First-principles data

r²SCAN + harmonic transition-state theory predicts that Br interstitial migration in trimolybdenum silicide (No. 223) (p(HBr) = p(H2) = 1 bar, assuming a dilute solution and no compound formation) (remark: not checked against measurements; the small cell strains the interstitial, raising its energy; the small cell strains the saddle, raising its energy) has a log10 of the permeability in atoms/(m s) (100 °C) of -129.1, a log10 of the permeability in atoms/(m s) (400 °C) of -64.2 and a log10 of the permeability in atoms/(m s) (800 °C) of -34.0.
r²SCAN+rVV10 + harmonic transition-state theory on rescaled r²SCAN geometries and vibrations gives F migration by the interstitial mechanism in Ta4N3 (I4/mmm) (on the way F takes a site of N and pushes that atom out, in the fastest direction, nearly isotropic, under 1 bar each of HF and H2, as if the solution stayed dilute and no compound formed) (remark: not checked against measurements) a log10 of the permeability in atoms/(m s) (100 °C) of -54.0, a log10 of the permeability in atoms/(m s) (400 °C) of -22.0 and a log10 of the permeability in atoms/(m s) (800 °C) of -7.1.
RPBE + harmonic transition-state theory on rescaled r²SCAN geometries and vibrations gives O interstitial migration in moly disilicide (No. 139) (along the fastest axis, parallel to the (001) plane, H2O and H2 partial pressures of 1 bar each, dilute-solution approximation, compound formation neglected) (remark: not checked against measurements) a log10 of the permeability in atoms/(m s) (100 °C) of -39.8, a log10 of the permeability in atoms/(m s) (400 °C) of -12.8 and a log10 of the permeability in atoms/(m s) (800 °C) of -0.1.
PBEsol + harmonic transition-state theory on rescaled r²SCAN geometries and vibrations gives Br interstitial migration in palladium (No. 225) (Br2 atmosphere at 1 bar, treated as a dilute solid solution with no compound precipitation) (remark: not checked against measurements; run without spin, though r2SCAN would give the crystal moments; the small cell strains the interstitial, raising its energy; the small cell strains the saddle, raising its energy; the barrier differs much at the rougher settings that chose the path) a log10 of the permeability in atoms/(m s) (100 °C) of -47.1, a log10 of the permeability in atoms/(m s) (400 °C) of -18.1 and a log10 of the permeability in atoms/(m s) (800 °C) of -4.6.
RPBE + harmonic transition-state theory on rescaled r²SCAN geometries and vibrations predicts that N interstitial migration in RuTi (No. 221) (p(NH3) = p(H2) = 1 bar, assuming a dilute solution and no compound formation) (remark: not checked against measurements; beyond the dilute limit, so only a formal value) has a log10 of the permeability in atoms/(m s) (800 °C) of 12.2.
r²SCAN + harmonic transition-state theory predicts that H interstitial migration in titanium carbosilicide (No. 194) (tunneling neglected, fastest direction, which lies in the (001) plane, at 1 bar H2, assuming a dilute solution and no compound formation) (remark: not checked against measurements) has a log10 of the permeability in atoms/(m s) (100 °C) of 8.8, a log10 of the permeability in atoms/(m s) (400 °C) of 13.4 and a log10 of the permeability in atoms/(m s) (800 °C) of 15.6.
RPBE + harmonic transition-state theory on rescaled r²SCAN geometries and vibrations gives F migration by the interstitial mechanism in Hf (P63/mmc) (in the fastest direction, nearly isotropic, under 1 bar each of HF and H2, as if the solution stayed dilute and no compound formed) (remark: not checked against measurements; beyond the dilute limit, so only a formal value) a log10 of the permeability in atoms/(m s) (100 °C) of 6.3 and a log10 of the permeability in atoms/(m s) (400 °C) of 11.4.
r²SCAN+rVV10 + harmonic transition-state theory on rescaled r²SCAN geometries and vibrations predicts that I interstitial migration in hafnium(III) nitride (No. 225) (ground state I on a N site with the N atom pushed out, 1 bar I2, dilute limit, no compound formation) (remark: not checked against measurements; the lowest interstitial has a host atom off its site, which may take a high barrier to reach; the small cell strains the interstitial, raising its energy; the small cell strains the saddle, raising its energy; a lower path may have been missed; reaching this path from the most stable site may cost more) has a log10 of the permeability in atoms/(m s) (100 °C) of -222.4, a log10 of the permeability in atoms/(m s) (400 °C) of -115.5 and a log10 of the permeability in atoms/(m s) (800 °C) of -65.9.